Computed values

amorphous In-Zn-O with In:Zn = 1:3, Zn atom (bonded to 4 O; 3.44 Å from the defect) at an O vacancy (charge +2; the missing O was bonded to 1 In and 3 Zn; nearest metals Zn at 2.1 Å, Zn at 2.1 Å, In at 2.5 Å, Zn at 2.8 Å and In at 3.3 Å); LAK on r2SCAN geometries (remark: such values missed their lab check; a learned potential made the glass); C_Q(⁶⁷Zn) -21.4 MHz
amorphous Ga-Zn-O with Ga:Zn = 1:5, Zn atom (bonded to 4 O; 2.32 Å from the defect) at interstitial H (charge -1; as a hydroxyl; nearest metals Zn at 2.3 Å, Zn at 2.3 Å, Ga at 2.4 Å, Zn at 2.4 Å and Zn at 2.6 Å); r²SCAN (remark: such values missed their lab check; a learned potential made the glass; it may ionize in a larger cell; metals trap two of the electrons, and in HSE06 such forms are almost never as stable as charge +1); C_Q(⁶⁷Zn) 17.2 MHz; asymmetry parameter η of the electric field gradient tensor 0.46
amorphous In-Zn-O with In:Zn = 1:5, Zn atom (neighbours O at 1.95, 1.96 and 2.03 Å; H at 1.68 Å; nearest metal Zn at 2.98 Å; 1.68 Å from the defect) at an O vacancy holding one H (charge +1; as H on metal; the missing O was bonded to 2 In and 2 Zn; nearest metals Zn at 1.9 Å, In at 2.2 Å, In at 2.4 Å, Zn at 2.7 Å and Zn at 3.6 Å); LAK on r2SCAN geometries (remark: such values missed their lab check; a learned potential made the glass); C_Q(⁶⁷Zn) 13.4 MHz; asymmetry parameter η of the electric field gradient tensor 0.61
amorphous In-Zn-O with In:Zn = 1:2, Zn atom (bonded to 5 O; 3.28 Å from the defect) at an O vacancy holding one H (charge +1; as H on metal; the missing O was bonded to 4 Zn; nearest metals Zn at 1.9 Å, Zn at 1.9 Å, Zn at 2.4 Å, Zn at 3.1 Å and Zn at 3.2 Å); HSE06 on r2SCAN geometries (remark: such values missed their lab check; a learned potential made the glass); C_Q(⁶⁷Zn) 13.7 MHz